DFT results

According to HSE06 on r²SCAN+rVV10 geometries, tetragonal (P42/nmc) Hf0.5Zr0.5O2:La,F with La at a cation-site fraction of 3.12% and F at an anion-site fraction of 1.56% (fully relaxed, single Zr16Hf15LaO63F SQS) (remark: not checked against measurements) has a calculated band gap (counting any defect levels) of 5.90 eV.
According to r²SCAN+rVV10, Pca2₁ Hf0.5Zr0.5O2 (lattice-matched to the polar phase's (101) plane under +3% biaxial strain, own minimum-energy orientation, cation disorder from a single Hf16Zr16O64 SQS) (remark: not checked against measurements) has a calculated band gap of 4.42 eV.
At the DFT (PBEsol) level, antipolar orthorhombic (Pbca) Hf0.5Zr0.5O2 co-doped with 9.38 cat.% La and 9.38 cat.% P (fully relaxed, single Hf13Zr13La3P3O64 SQS) (remark: not checked against measurements) shows a calculated band gap (counting any defect levels) of 3.49 eV.
According to HSE06 on r²SCAN+rVV10 geometries, Pca2₁ ZrO2 with La on 12.5% and Mo on 6.25% of the cation sites (no applied stress, one quasirandom Zr26La4Mo2O64 supercell, lowest-energy route found for polarity inversion of 32 f.u., path unconstrained) has a calculated band gap (at the transition state) of 3.23 eV.
At the HSE06 on r²SCAN+rVV10 geometries level, Pca2₁ Hf0.5Zr0.5O2 with Al on 12.5% and Mo on 6.25% of the cation sites (zero external stress, one special quasi-random Hf13Zr13Al4Mo2O64 cell, domain-wall-free switching with interchange of the spacer and polar layers) (remark: another path to the same state is lower) shows a calculated band gap (at the transition state) of 3.28 eV.
At the HSE06 on r²SCAN+rVV10 geometries level, polar o-Hf0.5Zr0.5O2 co-doped with cation-site Al (6.25%) and anion-site F (3.12%) (zero external stress, one special quasi-random Hf15Zr15Al2O62F2 cell, domain-wall-free switching with interchange of the spacer and polar layers) (remark: another path to the same state is lower) shows a calculated band gap (at the transition state) of 6.13 eV.
At the r2SCAN meta-GGA level, antipolar o-HfO2 (Pbca) with 12.5% Y cation substitution compensated by 3.12% vacancies on the O sublattice (lattice-matched to the polar phase's (001) plane under 0% biaxial strain, own minimum-energy orientation, cation disorder from a single Hf28Y4O62 SQS) (remark: not checked against measurements) shows a calculated band gap (counting any defect levels) of 4.42 eV.
According to HSE06 on r²SCAN+rVV10 geometries, Mn-doped rocksalt ZnO with 16.7% of the cation sites substituted (fully relaxed, single Zn40Mn8O48 SQS) (remark: this method missed its lab check; a structure has almost no gap, so the k-mesh may be too coarse) has a calculated band gap (counting any defect levels) of 1.01 eV.
At the r²SCAN+rVV10 level, a bilayer of GaSe-type Ga2SSe (S-Ga-Ga-Se from the bottom) on SnS2 in AbC BccB stacking (stacking listed bottom to top, anions in uppercase, layers strained to a common in-plane lattice constant) (remark: not checked against measurements) shows a calculated band gap of 1.13 eV.
According to HSE06 on r²SCAN+rVV10 geometries, layered hexagonal (held flat) ZnO with In on 12.5% of the cation sites and compensating vacancies on 6.25% of the cation sites (stress-free, one quasi-random Zn39In6O48 cell) (remark: this method missed its lab check) has a calculated band gap (counting any defect levels) of 2.52 eV.
At the DFT (PBEsol) level, perovskite PbTiO3 with 6 Ti replaced by Zr in a supercell of 8 formula units (one quasirandom cell, free-standing (stress-free), SG Cc (No. 9)) (remark: not checked against measurements) shows a calculated band gap of 2.71 eV.
According to HSE06 on r²SCAN+rVV10 geometries, Mg-Ta codoped zincblende GaN with 8.33% and 4.17% of the cations replaced, respectively (fully relaxed, single Ga42Mg4Ta2N48 SQS) (remark: this method missed its lab check) has a calculated band gap (counting any defect levels) of 2.54 eV.
At the HSE06 on r²SCAN+rVV10 geometries level, layered hexagonal AlN (held flat) where O fills 6.25% of the anion sites and compensating vacancies fill 2.08% of the cation sites (clamped to the wurtzite phase's (0001) plane at 0% biaxial strain, Al47N45O3 cell) (remark: this method missed its lab check) shows a calculated band gap (counting any defect levels) of 5.02 eV.
At the DFT-LDA level, polar orthorhombic (Pca21) Hf0.5Zr0.5O2 with Ba on 3.12% of the cation sites and compensating vacancies on 1.56% of the O sites ((111) film, in-plane biaxial strain -3%, a single quasi-random Zr16Hf15BaO63 configuration) (remark: not checked against measurements) shows a calculated band gap (counting any defect levels) of 3.76 eV.
At the HSE06 on r²SCAN+rVV10 geometries level, polar orthorhombic (Pca21) ZrO2 with Ga on 3.12% of the cation sites and V on 3.12% of the cation sites (stress-free, one quasi-random Zr30GaVO64 cell, uniform polarization reversal through the tetragonal structure) shows a calculated band gap (at the transition state) of 3.68 eV.
According to HSE06 on r²SCAN+rVV10 geometries, polar orthorhombic (Pca21) Hf0.5Zr0.5O2 with Y on 6.25% of the cation sites and W on 3.12% of the cation sites (stress-free, one quasi-random Zr15Hf14Y2WO64 cell, uniform polarization reversal through the tetragonal structure) has a calculated band gap (at the transition state) of 4.30 eV.